Computed values

| Compound | Symmetry | Case | Method | Remark | Result |
|---|---|---|---|---|---|
| a-InGaZnO4 with 6.9 surface OH sites per nm² | - | band of the rock of CH3 bonded to Si (mixed with the antisymmetric Si-C stretch of CH3 bonded to Si; the 2nd highest in wavenumber of 3 such; 2 modes per cell) at the reacting site after the step O-H* + SiMe3(NMe2) → O-SiMe3* + HNMe2, A_cell = 1.2 nm² | rev-vdW-DF2 | not checked against measurements; one small patch, and a learned potential made the glass; the product may have lower forms | out-of-plane IR intensity per cell 13 km/mol |
| the aqueous equilibrium [TiO(C4H6O6)(H2O)4]²⁺ ⇌ [Ti(C4H5O6)(OH)2(H2O)2]⁺ + H2O + H⁺ | - | ligand, in any protonation state: L-tartrate | LC-ωPBE-D3(BJ)/SMD//B3LYP-D4 with no outer waters and a literature proton hydration energy | the same calculation in ωB97M-V/SMD missed its lab check; the method's mean absolute error on like measurements is 4.1 log units | pK_a at 25 °C -4.6 |
| initially unpassivated GaAs(110) with chlorine adsorbed to an areal density of 8.9 atoms/nm² | - | removal of one surface atom as AsCl3(g), A = 1.35 nm² per surface cell | rev-vdW-DF2//r²SCAN+rVV10 | not checked against measurements; a rebuilt layer, which a real surface needn't reach; an upper bound | energy required for removal at the least strongly held site found, any ligands being taken from the surface 2.54 eV |
| clean Al(111) | - | C atom (bonded to O and Co; one of 2 alike) of intact adsorbed CoCp(CO)2, coverage 0.91 × 10¹⁴ cm⁻² | RPBE ΔSCF on r²SCAN+rVV10 geometries | its lab check passed, but had no case like this; partly dissociated, with a bond stretched by over 18% | C 1s BE (vs. E_F, one-point calibration to experiment) 285.97 eV |
| bare m-HfO2(001) surface | - | F atom (bonded to Si, and to Hf of the surface; F-Si 1.69 Å, F-surface Hf 2.34 Å; one of 2 alike) of intact adsorbed SiF4, coverage 0.95 × 10¹⁴ cm⁻² | PBEsol ΔSCF on r²SCAN+rVV10 geometries | not checked against measurements; the surface is metastable, as it has a lower form; at best metastable, as a reacted form is lower; a bond of the surface opens | F 1s BE shift (reference: F attached to Si in SiF4 vapor) -2.53 eV |
| ZnF2(110) | - | reaction Zn(tfac)* + F* → Zn vacancy + ZnF(tfac)(g) (tfac = trifluoroacetylacetonate) at a top Zn atom (originally bonded to 5 F), A = 1.65 nm² per surface cell | r²SCAN+rVV10 | not checked against measurements | energy cost of releasing the etch product from the surface into the gas phase 3.95 eV |
| SiMe4 adsorbed on Si(100)-(2×1), with one NH2 and one H on each dimer, and every NH2 on the same side of the row | - | 0.85 intact molecules per nm² | HSE06-D3//r²SCAN+rVV10 | not checked against measurements | E_ads (negative for stable adsorption) -0.44 eV |
| Ga-Zn-O in the amorphous phase (Ga:Zn at. ratio 1:1) | - | O atom (bonded to 2 Ga and 1 Zn; 3.15 Å from the defect) at an O vacancy (charge 0; the missing O was bonded to 2 Ga and 1 Zn; nearest metals Ga at 1.5 Å, Ga at 1.7 Å, Zn at 2.5 Å, Ga at 3.5 Å and Ga at 3.8 Å) | r²SCAN | such values missed their lab check; a learned potential made the glass | C_Q (e²qQ/h) of ¹⁷O 6.29 MHz; asymmetry parameter η of the electric field gradient tensor 0.35 |
| clean InP(110) slab | - | etch step ClF3(g) → ClF2 (on 2 In) + F (on 1 P) (ClF3 breaking its Cl-F bond), A = 1.47 nm² per surface cell | ωB97M-V//r²SCAN+rVV10 | not checked against measurements | reaction energy relative to the separated reactants -5.05 eV |
| In-Zn-O in the amorphous phase (In:Zn at. ratio 2:1) | - | O atom (bonded to 3 In and 1 Zn; 2.72 Å from the defect) at interstitial H (charge -1; as H on metal; nearest metals Zn at 1.9 Å, In at 2.0 Å, Zn at 2.1 Å, Zn at 2.8 Å and In at 3.3 Å) | HSE06 on r²SCAN geometries | such values missed their lab check; a learned potential made the glass; usually not the lowest form at this charge | C_Q (e²qQ/h) of ¹⁷O -2.38 MHz |
| Ga7AlAs8 | F-43m | Ga-site Re, chemically ordered alloy, 4a site, 4 As neighbors, mean bond length 2.46 Å | r²SCAN with HSE06 band edges | - | no-phonon line energy for electron trapping by the defect in charge state +1 1.16 eV; reorganization energy for electron capture by the q = +1 defect 0.08 eV; 300 K emission peak width (FWHM) for capture of a CBM electron by the +1 charge state 0.15 eV |
| amorphous Al2O3 surface with an F coverage of 7.2 nm⁻² | - | ligand transfer F* + Ga(NMe2)3 → NMe2* + GaF(NMe2)2, which hands NMe2 to a top Al atom (originally bonded to 2 O and 2 F), A = 1.11 nm² per surface cell | rev-vdW-DF2//r²SCAN+rVV10 | not checked against measurements; one patch of a glass that a learned potential made; the surface is metastable, as it has a lower form | pre-reaction adsorption energy, negative for a bound state -1.90 eV; overall reaction energy, separated reactants to separated products 0.24 eV; reaction energy from the separated reactants to the adsorbed products, before desorption -0.96 eV; desorption energy of the volatile product 1.20 eV |
| Al4Sb3As | P-43m | Sb-site N, ordered structure, atoms exchanged with the bulk elements | r²SCAN+rVV10 with HSE06 band edges | not checked against measurements | formation energy for E_F in the middle of the band gap 0.04 eV; energetically most favorable charge state, Fermi level halfway between VBM and CBM 0.00 e |
| Zn2SnO4 (P4122) with F on 6.25% of the O sites (3.1×10²¹ cm⁻³) | - | periodic array of neutral dopants, site beside 3 Zn and 1 Sn, at the undoped r2SCAN lattice, site symmetry 1, no spin-orbit coupling | HSE06 on r²SCAN geometries | not checked against measurements; another form is close in energy, and other methods may prefer it | free electrons per dopant 1 |
| interstitial oxygen near the SiO2-on-Si0.5Ge0.5(001) interface, Si0.5Ge0.5 strained to Si | - | 0.9 Å deep in Si0.5Ge0.5 (interface 2), coordination 1 Ge + 1 Si in charge state 0, 2 Si in charge state -2 | TASK | one site in one model; one charge is only metastable; its rebonding leaves an atom further out short of a bond; its depth differs with its charge; the same calculation in HSE06 missed its lab check | 0/-1 CTL relative to the Si0.5Ge0.5 VBM 1.51 eV; 0/-2 CTL relative to the Si0.5Ge0.5 VBM 1.13 eV; -1/-2 CTL relative to the Si0.5Ge0.5 VBM 0.74 eV |
| wurtzite ZnO, clean (10-10) surface | - | ordered monolayer of the alcohol C4H10O (R-OH → RO* + H*, R = butyl, H* on a surface anion), packing density 3.98 molecules/nm², 2 per supercell | rev-vdW-DF2 | protons moved, so the layer isn't quite the equation's product | count of tail torsion angles in the gauche state 0 per cell; average number of bonds formed with the substrate 1 per molecule; mean bond length between adsorbate O and surface Zn 1.98 Å |
| bilayer of BiTeI (Te-Bi-I from the bottom) in AbC BaC stacking | - | stacking sequence read from the bottom up, capital letters denote anions | rev-vdW-DF2 | not checked against measurements; sensitive to the choice of valence shells | energy measured from that of the AbC AcB stacking sequence -3.65 meV per unit cell; vertical distance between the nearest atomic planes of adjacent layers 3.187 Å |
| alpha-quartz SiO2 | - | defect pair of Si-site Ga and O-site S, lowest-energy structure taken separately for each charge | DD-r²SCAN | not checked against measurements | (+1/0) thermodynamic transition level above the valence band edge 3.61 eV |
| single Mg interstitial in amorphous SiOₓ, x = 1.75 | - | electron chemical potential at midgap | r²SCAN+rVV10 on r²SCAN geometries | not checked against measurements; the glass is a bond-switching model; no lower charge was tried | most stable charge state 0.00 e |
| amorphous InGaZnO_x (In/Ga/Zn molar ratio 5/1/3) | - | O atom (neighbours Zn at 1.93 Å (which has 4 O), Zn at 1.98 Å (4 O), Zn at 2.00 Å (4 O), In at 2.35 Å (5 O); 3.05 Å from the defect) at an O vacancy holding one H (charge +1; as H on metal; the missing O was bonded to 3 In and 1 Zn; nearest metals Zn at 1.9 Å, In at 2.1 Å, In at 2.2 Å, In at 2.8 Å and Zn at 3.0 Å) | r²SCAN | such values missed their lab check; a learned potential made the glass | C_Q (e²qQ/h) of ¹⁷O 5.45 MHz; asymmetry parameter η of the electric field gradient tensor 0.46 |
| clean Ru(0001) | - | band of the symmetric C-H stretch of CH3 bonded to C (2 modes per cell) at the reacting site after the step ZnEt2 → ZnEt* + Et*, A_cell = 1.0 nm² | r²SCAN+rVV10 | the product may have lower forms | mean bond length ⟨r⟩ of the stretching bonds 1.096 Å; Cartesian interatomic force constant along the bond 29.0 eV/Å² |
| clean Pt(111) | - | ordered monolayer of the thiol C11H24OS (R-SH → RS* + ½ H2, R = 11-hydroxyundecyl), packing density 4.28 molecules/nm², 2 per supercell | rev-vdW-DF2 | this kind of calculation missed its lab check; such changes were mostly too negative | change in work function after coating (Δφ) -2.23 eV |
| orthorhombic Hf0.5Zr0.5O2(100) on amorphous Al2O3 | - | Zr atom (bonded to 6 O at 2.12 to 2.29 Å; 2.1 Å from the defect's centre; 1.4 Å into the orthorhombic Hf0.5Zr0.5O2 from the interface) at an O vacancy (charge -1; spin moment 1 μB; at the interface) in a stack | r²SCAN ΔSCF on HSE06 geometries | atoms' shifts narrowly missed their lab check; one small model of the interface; the alloy is an ordered stand-in; the mean of any spin-split line | Zr 3d core-level shift from the average line within undefected orthorhombic-phase Hf0.5Zr0.5O2 -2.12 eV |
| Si-rich hydrogenated amorphous silicon nitride (a-SiN:H, 13 at.% H, Si52N56H16 supercell) | - | reaction Si-H + HCl → Si-Cl + H2 of one molecule with one Si-H bond, at one 1.5 Å bond picked for a low transition state and for a low product, with the attacked Si bonded to 1 H, 2 N and 1 Si, and the leaving H to 1 Si | rev-vdW-DF2 on r²SCAN+rVV10 geometries | the same calculation in r2SCAN+rVV10 missed its lab check on reaction energies; the glass is a bond-switching model | E(reacted glass) + E(gas-phase by-product) − E(pristine glass) − E(gas-phase reactant) -1.27 eV |